Computed values

Compound & Symmetry & Method & Result \\
\hline
Hf4Ni15Ga & P4/mmm & DFT-r2SCAN & mean Bader charge (Hf) 1.60 e; mean Bader charge (Ni) -0.45 e; mean Bader charge (Ga) 0.44 e \\
VMn$_{4}$Co$_{10}$Ga$_{5}$ & R$\bar{3}$m, No. 166 & DFT-r2SCAN & mean Bader charge (V) 1.02 e; mean Bader charge (Mn) 0.54 e; mean Bader charge (Co) -0.40 e; mean Bader charge (Ga) 0.17 e \\
ordered Ba$_{0.5}$Ca$_{0.5}$Se & R3m, No. 160 & r2SCAN+rVV10 & mean Bader charge (Ba) 1.39 e; mean Bader charge (Ca) 1.51 e; mean Bader charge (Se) -1.45 e \\
DyHg$_{2}$ & P6/mmm, No. 191 & DFT-r2SCAN & mean Bader charge (Dy) 1.56 e; mean Bader charge (Hg) -0.78 e \\
Ag$_{6}$InGa$_{12}$ & R$\bar{3}$m, No. 166 & DFT-r2SCAN & mean Bader charge (Ag) -0.29 e; mean Bader charge (In) 0.04 e; mean Bader charge (Ga) 0.14 e \\
C$_{10}$H$_{10}$Cl$_{2}$N$_{2}$Pd & C2/c, No. 15 & r2SCAN+rVV10 & mean Bader charge (N) -1.28 e; mean Bader charge (H) 0.10 e; mean Bader charge (Pd) 0.75 e; mean Bader charge (C) 0.19 e; mean Bader charge (Cl) -0.57 e \\
NaFe2Mo3O12 & P-1 & r2SCAN+U & mean Bader charge (Na) 0.90 e; mean Bader charge (Fe) 1.82 e; mean Bader charge (Mo) 2.78 e; mean Bader charge (O) -1.07 e \\
Ni$_{4}$IrGa$_{5}$ & P4/mmm, No. 123 & DFT-r2SCAN & mean Bader charge (Ni) -0.34 e; mean Bader charge (Ir) -0.93 e; mean Bader charge (Ga) 0.46 e \\
Fe$_{3}$Al$_{2}$Si$_{3}$ & P$\bar{1}$, No. 2 & DFT-r2SCAN & mean Bader charge (Fe) -1.33 e; mean Bader charge (Al) 1.98 e; mean Bader charge (Si) 0.01 e \\
InVI$_{2}$F & P4/mmm, No. 123 & r2SCAN+U+rVV10 & mean Bader charge (In) 0.67 e; mean Bader charge (V) 1.44 e; mean Bader charge (I) -0.64 e; mean Bader charge (F) -0.83 e \\
Sr$_{6}$CuAg$_{3}$ & P2$_{1}$/m, No. 11 & DFT-r2SCAN & mean Bader charge (Sr) 1.12 e; mean Bader charge (Cu) -1.59 e; mean Bader charge (Ag) -1.71 e \\
NbPd$_{6}$Au & P4/mmm, No. 123 & DFT-r2SCAN & mean Bader charge (Nb) 1.59 e; mean Bader charge (Pd) -0.23 e; mean Bader charge (Au) -0.23 e \\
KRaBP$_{2}$O$_{8}$ & Cc, No. 9 & DFT-r2SCAN & mean Bader charge (K) 0.90 e; mean Bader charge (Ra) 1.74 e; mean Bader charge (B) 2.46 e; mean Bader charge (P) 3.87 e; mean Bader charge (O) -1.60 e \\
Cu10Sb3 & P63/m & DFT-r2SCAN & mean Bader charge (Cu) 0.04 e; mean Bader charge (Sb) -0.12 e \\
Mg$_{3}$Zr$_{2}$In$_{3}$ & Pmmm, No. 47 & DFT-r2SCAN & mean Bader charge (Mg) 1.35 e; mean Bader charge (Zr) 0.23 e; mean Bader charge (In) -1.50 e \\
ZrMnFe & Pm, No. 6 & DFT-r2SCAN & mean Bader charge (Zr) 1.24 e; mean Bader charge (Mn) -0.47 e; mean Bader charge (Fe) -0.77 e \\
Sc$_{2}$SbTe & P6$_{3}$/mmc, No. 194 & r2SCAN+rVV10 & mean Bader charge (Sc) 1.55 e; mean Bader charge (Sb) -1.73 e; mean Bader charge (Te) -1.37 e \\
MgAg$_{5}$Sb & P4/mmm, No. 123 & DFT-r2SCAN & mean Bader charge (Mg) 1.57 e; mean Bader charge (Ag) -0.32 e; mean Bader charge (Sb) 0.04 e \\
Tb$_{2}$Fe$_{3}$Si$_{5}$ & P4/mnc, No. 128 & DFT-r2SCAN & mean Bader charge (Tb) 1.48 e; mean Bader charge (Fe) -0.39 e; mean Bader charge (Si) -0.36 e \\
SrIBr$_{2}$ & C2/m, No. 12 & r2SCAN+rVV10 & mean Bader charge (Sr) 1.58 e; mean Bader charge (I) -0.04 e; mean Bader charge (Br) -0.77 e \\
C$_{14}$H$_{10}$N$_{2}$O$_{5}$Zn & P2/c, No. 13 & r2SCAN+rVV10 & mean Bader charge (N) -0.50 e; mean Bader charge (H) 0.20 e; mean Bader charge (Zn) 1.43 e; mean Bader charge (C) 0.28 e; mean Bader charge (O) -1.27 e \\
NiPd$_{6}$Ga$_{2}$ & Fmmm, No. 69 & DFT-r2SCAN & mean Bader charge (Ni) 0.28 e; mean Bader charge (Pd) -0.28 e; mean Bader charge (Ga) 0.71 e \\
FeAgAl$_{2}$ & P4/mmm, No. 123 & DFT-r2SCAN & mean Bader charge (Fe) -2.09 e; mean Bader charge (Ag) -0.94 e; mean Bader charge (Al) 1.52 e \\
Sr3LaAs3 & P213 & r2SCAN+rVV10 & mean Bader charge (Sr) 1.38 e; mean Bader charge (La) 1.58 e; mean Bader charge (As) -1.91 e \\
C$_{22}$H$_{24}$N$_{2}$O$_{6}$S & P1, No. 1 & r2SCAN+rVV10 & mean Bader charge (C) 0.12 e; mean Bader charge (H) 0.05 e; mean Bader charge (O) -1.02 e; mean Bader charge (N) -0.49 e; mean Bader charge (S) 3.23 e \\
NpHBr$_{2}$ & P6$_{3}$/mmc, No. 194 & r2SCAN+rVV10 & mean Bader charge (Np) 1.87 e; mean Bader charge (H) -0.59 e; mean Bader charge (Br) -0.64 e \\
Al2BiSb & I-42d & r2SCAN+rVV10 & mean Bader charge (Al) 1.70 e; mean Bader charge (Bi) -1.60 e; mean Bader charge (Sb) -1.80 e \\
Sr2Au4Zn3Si & P-4m2 & DFT-r2SCAN & mean Bader charge (Sr) 1.45 e; mean Bader charge (Au) -1.03 e; mean Bader charge (Zn) 0.31 e; mean Bader charge (Si) 0.26 e \\
C3H5F6FeN4O3P & P-1 & r2SCAN+rVV10 & mean Bader charge (F) -0.83 e \\
BaHfSe$_{3}$ & Cmcm, No. 63 & r2SCAN+rVV10 & mean Bader charge (Ba) 1.49 e; mean Bader charge (Hf) 2.08 e; mean Bader charge (Se) -1.19 e \\
AgIn$_{12}$Bi$_{6}$ & R$\bar{3}$, No. 148 & r2SCAN+rVV10 & mean Bader charge (Ag) -0.14 e; mean Bader charge (In) 0.14 e; mean Bader charge (Bi) -0.25 e \\
Pd$_{2}$AgGa$_{6}$ & C2/m, No. 12 & DFT-r2SCAN & mean Bader charge (Pd) -0.52 e; mean Bader charge (Ag) -0.18 e; mean Bader charge (Ga) 0.20 e \\